Calculated properties

An arsenic–carbon defect pair (AsSi–CO) in low quartz (silicon(IV) oxide) (net spin 1 μB at charge 0 and 0 μB at charge -1) was studied in DFT (r2SCAN) (remark: it has rearranged away from the named sites), where its total mass-weighted distortion ΔQ (0/-1) equals 2.41 amu^½ Å and its maximum displacement of any atom between the q = 0 and q = -1 geometries equals 0.17 angstrom. the elementary step CH3NH* → CH2NH* + H* on the Al/Cu-terminated η2-CuAl(001) surface, with cell axes ordered b < c < a was studied in RPBE//rev-vdW-DF2 (remark: not checked against measurements), where its energy change of the surface reaction, each species adsorbed on its own equals 0.48 eV. Vanadium diffusing interstitially in dimolybdenum nitride (Mo2N) (I4_1/amd) was studied in DFT (r2SCAN), where its QTAIM (Bader) net atomic charge of V at the saddle point equals 0.73 e, its V magnetic moment at the saddle point equals 0 μB, its transition-state relaxation volume equals 16.2 Å^3, its minimum V-N distance at the transition state equals 1.98 angstrom and its minimum V-Mo distance at the transition state equals 2.14 angstrom. Within RPBE ΔSCF on r²SCAN+rVV10 geometries, a Cl atom (bonded to W, and to 2 Rh of the surface; Cl-W 2.59 Å, Cl-surface Rh 2.49 to 2.52 Å) of intact adsorbed WOCl4 on bare Rh(111) (coverage 1.01 per nm²) (remark: its lab check passed, but had no case like this; partly dissociated, with a bond stretched by over 18%; at best metastable, as a reacted form is lower) is found to have an EB(Cl 2p3/2) (EF = 0, calibrated to one experimental line) of 198.80 eV. Aluminum-site nickel (NiAl) in alpha-aluminum(III) oxide (R-3c) (charge -1, spin 1, about C3 symmetry, nucleus: Al with 6 O at 1.81 to 1.99 Å, 3.21 Å from the atom with the most spin, mean of 3 alike) was studied in r²SCAN on HSE06 geometries (remark: the isotropic part lacks core polarization), where its ²⁷Al isotropic hyperfine coupling constant equals -0.87 MHz and its ²⁷Al anisotropic hyperfine constant b (A∥ = a + 2b) equals 0.51 MHz. La on Hf's site next to interstitial Li in monoclinic HfO2 (P21/c) (charge +1, spin 1/2, about C1 symmetry, nucleus: Hf with 7 O at 2.03 to 2.73 Å and 1 Li at 2.58 Å, 2.73 Å from the atom with the most spin) was studied in r²SCAN on HSE06 geometries, where its net unpaired spin inside the atomic Voronoi polyhedron equals -0.010 electrons. A primary Al recoil in aluminium arsenide (AlAs) (F-43m) (bonded to 4 As, 144-atom cell at 0 K, kicked along [0.27 -0.77 1], 48° from pointing at a bonded neighbour, on a line that passes 1.0 Å from the Al atom 3.9 Å ahead, one trajectory after a recoil of 10.9 eV) was studied in DFT (r2SCAN) (remark: not checked against measurements), where its maximum potential energy along the trajectory relative to the perfect crystal equals 9.36 eV. the gas-phase formation of WH3(O)F and HF from WH2(O)F2 and H2 by protonolysis was studied in PW6B95-D3(BJ)//ωB97X-D3(BJ) (remark: the same calculation in ωB97M-V missed its lab check on transition metals' reaction enthalpies), where its heat of reaction ΔH at 298 K equals 82.4 kJ mol⁻¹. a 6-atom Co cluster on bare IrO2(110) (unreacted with the surface) was studied in RPBE (remark: the same calculation in r2SCAN+rVV10 missed its lab check; may include a change of the surface itself; the thin slab distorts), where its heaped or upright minus flat-lying energy difference equals -0.06 eV. Within DFT (r2SCAN), an O atom (bonded to 2 In and 1 Ga; 1.89 Å from the defect) at interstitial H (charge +1; as a hydroxyl; nearest metals In at 2.5 Å, In at 2.7 Å, In at 2.7 Å, In at 2.8 Å and In at 2.9 Å) in amorphous In-Ga oxide (In:Ga = 2:1) (remark: such values missed their lab check; a learned potential made the glass) is found to have a ¹⁷O quadrupolar coupling constant C_Q of 4.39 MHz and an asymmetry ηQ of the quadrupole coupling tensor of 0.53. Within optB88-vdW//rev-vdW-DF2, adsorbed SiCl2N(CH3)2 splitting into adsorbed N(CH3)2 and SiCl2 on tetragonal MoSi2(110) with Mo/Si termination (remark: not checked against measurements) is found to have an energy change of the surface reaction, each species adsorbed on its own of 0.45 eV. Within PBEsol with a finer k-mesh on r²SCAN+rVV10 geometries, a ferroelectric Pca2_1 Hf0.5Zr0.5O2(001) film sandwiched between Ta-terminated TaN(111) electrodes under short-circuit conditions (8 cation planes thick, ordered alloy, rock-salt TaN strained to fit the film, abrupt single-domain model, polarization counted from cubic fluorite, with 1/2 O removed and 1/2 N added for each outermost cation at its top interface) (remark: not checked against measurements; an electrode reconstructed) is found to have an energy asymmetry between the polar states, E(Pup) − E(P_down) of 0.80 J m⁻². Within r²SCAN on HSE06 geometries, an oxygen–silicon defect pair (OP–SiGa) in gallium monophosphide (GaP) (charge +1, spin 1/2, about Cs symmetry, nucleus: Ga with 4 P at 2.36 to 2.38 Å, 3.8 Å from the atom with the most spin, mean of 2 alike) (remark: this charge is never the stable one) is found to have a net unpaired spin inside the atomic Voronoi polyhedron of 0.012 electrons. Titanium-site osmium (OsTi) in rutile titanium(IV) oxide (charge +1, spin 3/2, about D2h symmetry, nucleus: Ti with 6 O at 1.89 to 2.01 Å, 3.02 Å from the atom with the most spin, mean of 2 alike) was studied in PBEsol on HSE06 geometries, where its net unpaired spin inside the atomic Voronoi polyhedron equals 0.020 electrons. Within PBEsol ΔSCF on r²SCAN+rVV10 geometries, a C atom (in CH4GaO; bonded to 3 H and Ga) of the adsorbed product of the step O-GaMe2* + H2O → O-GaMe(OH)* + CH4 (earlier: GaMe3 binds at O-H and loses Me as CH4) on (010)-oriented β-Ga2O3 with a hydroxylated surface (terminal OH: 5.8 × 10¹⁴ cm⁻², bridging OH: 5.8 × 10¹⁴ cm⁻²) (coverage 0.73 per nm²) (remark: its lab check passed, but had no case like this; the product may have lower forms) is found to have a C 1s binding energy (referenced to the vacuum level of the adsorbate-free surface, calibrated to one measured line) of 289.47 eV. Within DFT (r2SCAN), H_O in a-InSnO (In:Sn = 5:1) (charge -1, with H bonded to In at 1.87 Å, In at 1.89 Å, and 2.50 Å from the nearest O) (remark: a learned potential made the glass; this method's wavenumbers just missed their lab check) is found to have a maximum harmonic vibrational wavenumber of H of 1392 cm⁻¹ and a QB(H) of -0.40 e. Within a mean-field microkinetic model on rev-vdW-DF2 (worse than guessing on published processes), Ir deposition on the (100) face of Ir via thermal ALD half-cycles of Ir(acac)3 and H2 (doses: 10 Pa for 2 s then 100 Pa for 10 s, with 5 s purges, acac: acetylacetonate) (remark: this model missed its lab check; the model has no sink for the precursor's carbon, so any that stays limits growth; saturation is unsure, as dense layers rebuild the surface; self-limited growth) is found to have a net growth per cycle (GPC) of Ir at 300 °C of 0.16 atoms/nm² and a net growth per cycle (GPC) of Ir at 400 °C of 0.26 atoms/nm². Within r²SCAN+rVV10//rev-vdW-DF2, CH3CHCH* dissociation to CH2CHCH* and H* on NiSi(010) with mixed Ni/Si termination (indexed with b < a < c) (remark: the same calculation in rev-vdW-DF2 missed its lab check) is found to have an Ea from the adsorbed reactant of 0.87 eV. Within ωB97M-V/C-PCM//B3LYP-D4, the wet-etch step in which HF in water breaks the Si-O bond of the SiO2 cluster model SiF3-OSiH3 (6 further explicit waters, etchant at 1 mol/L, associative path) (remark: this method missed its lab check) is found to have a ΔG(separated reactants → reactant complex) at 25 °C of 33.7 kJ mol⁻¹, a G(first intermediate, adduct) − G(separated reactants) at 25 °C of 3.4 kJ mol⁻¹, a Gibbs free energy of TS2 (Si–O bond formation) relative to the separated reactants at 25 °C of 31.7 kJ mol⁻¹, a free energy of intermediate 2 (an adduct) with respect to the isolated reactants at 25 °C of 16.0 kJ mol⁻¹, a ΔG(separated reactants → adduct IM3) at 25 °C of 0.6 kJ mol⁻¹ and a ΔG(separated reactants → TS4) at 25 °C (H transfer with Si–O bond breaking) of 26.9 kJ mol⁻¹. An In atom (bonded to 5 O; 3.19 Å from the defect) at an O vacancy holding two H (charge +2; as one H on metal and a hydroxyl; the missing O was bonded to 3 In; nearest metals In at 2.1 Å, In at 2.1 Å, In at 2.2 Å, In at 3.0 Å and In at 3.5 Å) in amorphous phase of In-Ga-Zn-O with 4:1:1 cation stoichiometry was studied in HSE06 on r²SCAN geometries (remark: such values missed their lab check, which had only other elements; a learned potential made the glass; the structure isn't a minimum in HSE06), where its ¹¹⁵In NQCC (C_Q) equals 257 MHz. the Σ5 (310)[001] symmetric tilt grain boundary in bcc Mo (pulled along its normal at 0 K with the lateral lattice held, 52-site bicrystal 5.2 Å across at its narrowest with boundaries 13 Å apart, 520 eV cutoff) was studied in DFT (r2SCAN), where its mean lateral stress σ_lat at the normal-stress peak, tension positive equals 16.6 GPa and its shear stress on the boundary plane at the peak normal stress equals 0.0 GPa. An H atom (neighbours Zn at 1.64 Å (which has 3 O), Zn at 1.67 Å (4 O); nearest O at 2.63 and 2.77 Å) at interstitial H (charge -1; as H on metal; nearest metals Zn at 1.6 Å, Zn at 1.7 Å, Ga at 3.0 Å, Ga at 3.1 Å and Zn at 3.6 Å) in amorphous phase of In-Ga-Zn-O with 1:1:4 cation stoichiometry was studied in HSE06 on r²SCAN geometries (remark: such values missed their lab check, which had only other elements; a learned potential made the glass; usually not the lowest form at this charge), where its C_Q(²H) equals 0.073 MHz and its asymmetry ηQ of the quadrupole coupling tensor equals 0.35. Within rev-vdW-DF2, Mg-doped stepped Ru(10-15) (one substitutional dopant in the top plane) is found to have a Mg z-coordinate relative to the top atoms of the clean slab (positive towards vacuum) of 0.40 angstrom, an off-centre displacement of the magnesium atom of 0.41 angstrom, a distance between Mg and the closest Ru atom of 2.82 angstrom, a partial charge on Mg from Bader analysis of 1.32 e and a largest host-lattice atomic displacement u_max of 0.08 angstrom. A gain peak (mostly the scissor of NH2 bonded to Si) in the infrared difference spectrum (after less before, reacting groups only, field normal to the surface, 20 cm-1 line width) of the step N-H* + RuCp2 → N-Ru(C5H5)* + CpH on β-Si3N4(0001) (NH2: 6.0 nm⁻², NH: 6.0 nm⁻²) (1.5 nm² cell) was studied in r²SCAN+rVV10 (remark: such values missed their lab check in r2SCAN+rVV10; the product may have lower forms), where its harmonic frequency ω equals 1505 cm⁻¹. Be substituted at the Zr position in non-crystalline Ni50Zr50 (mean over sites) was studied in RPBE on r²SCAN geometries (remark: not checked against measurements; a learned potential made the glass; only 2 sites gave a value), where its substitution energy relative to bulk Be and bulk Zr equals 0.53 eV. Sb on Ge's site next to a vacancy of Ge in diamond-cubic Ge (Fd-3m) (at the measured lattice, charge -1, spin 1, about C3v symmetry, nucleus: Ge with 4 Ge at 2.45 to 2.46 Å, 4.24 Å from the atom with the most spin, mean of 3 alike) was studied in r²SCAN on HSE06 geometries (remark: the ground state is unsure; probably depends on the cell's size), where its net unpaired spin inside the atomic Voronoi polyhedron equals 0.023 electrons. Within transition-state theory on rev-vdW-DF2//r²SCAN+rVV10, the reaction GeCl3* + H* → GeCl2* + HCl(g) (elimination from an adsorbed fragment; the group's Cl leaves with the other site's H) at the two atoms of one dimer (Si-GeCl3 and Si-H) on otherwise hydrogen-covered, 2×1-reconstructed (001) surface of silicon (2.36 nm² cell) (remark: not checked against measurements; the products lie above the transition state; the saddle may be that of another motion) is found to have a lg(k/s⁻¹) for passage through the transition state at 400 °C of -3.8, a lg(k/s⁻¹) for passage through the transition state at 600 °C of 0.3, a lg(k/s⁻¹) for passage through the transition state at 800 °C of 2.9 and a lg(k/s⁻¹) for passage through the transition state at 1000 °C of 4.7. Within hybrid DFT (HSE06), Al on In's site next to Mo on In's site in bixbyite In2O3 (Ia-3) (charge +2, spin 1/2, on the In site with 6 O at a mean 2.18 Å and the In site with 6 O at a mean 2.19 Å, about C1 symmetry, nucleus: Al with 5 O at 1.83 to 1.97 Å, part of the defect, 3.53 Å from the atom with the most spin) is found to have an aluminum-27 nuclear quadrupole coupling eQV_zz/h of 5.89 MHz, an asymmetry of the EFG tensor of 0.41 and a net unpaired spin inside the atomic Voronoi polyhedron of 0.001 electrons. Within BEEF-vdW on rev-vdW-DF2 geometries, an ordered monolayer of the carboxylic acid C19H38O2 (R-COOH → RCOO* + ½ H2, R = octadecyl) on bare θ-TaN(0001), ending in Ta (3.84 molecules per nm², 2 per cell) (remark: not checked against measurements; the uncoated surface has a lower, rebuilt form; a carboxylate has bent over, and binds through its carbon too; a packing with broken molecules is lower, so the layer may not last) is found to have an energy change per molecule on reaction of the gas with the uncoated surface (negative if energy is released) of -3.85 eV. Within transition-state theory on r²SCAN+rVV10, the ligand transfer F* + HBr → Br* + HF, which hands Br to a top Hf atom (originally bonded to 6 F) on (100)-oriented HfF4 surface (1.52 nm² cell) (remark: this method missed its lab check on barriers; a lower path may exist; the products lie above the transition state) is found to have a log10(rate/s⁻¹) per free site, from the gas at 1 Torr and 150 °C of 3.2, a log10(rate/s⁻¹) per free site, from the gas at 1 Torr and 250 °C of 3.0, a log10(rate/s⁻¹) per free site, from the gas at 1 Torr and 350 °C of 2.9, a lg(k/s⁻¹) at 150 °C, reactant already adsorbed of 6.1, a lg(k/s⁻¹) at 250 °C, reactant already adsorbed of 7.4 and a lg(k/s⁻¹) at 350 °C, reactant already adsorbed of 8.2. Within hybrid DFT (HSE06), the Ge dangling bond backed by Si_2Ge, with added F, in the interface region of SiO2 on a strain-relaxed Si0.5Ge0.5(001) substrate (0.6 Å into the Si0.5Ge0.5 from interface 2) (remark: one site in one model; the site was built around H, so may be tight; a lower structure may be missing; not checked against measurements) is found to have a defect passivation energy with a reservoir of F2 molecules and a mid-gap Fermi level in Si0.5Ge0.5 (negative for an exothermic reaction) of -3.82 eV and a reaction energy of passivation by HF with 1/2 H2 released (negative if exothermic), EF at mid-gap of Si0.5Ge0.5 of -0.91 eV. Within r²SCAN+rVV10, rock salt ZnO with In on 12.5% of the cation sites and compensating vacancies on 6.25% of the cation sites (stress-free, one quasi-random Zn39In6O48 cell) is found to have an effective coordination number of Zn of 5.6, a d_mean(Zn), bond length of 2.116 angstrom, an effective coordination number of In of 5.9, a d_mean(In), bond length of 2.160 angstrom, an effective coordination number of O of 5.4 and a d_mean(O), bond length of 2.127 angstrom.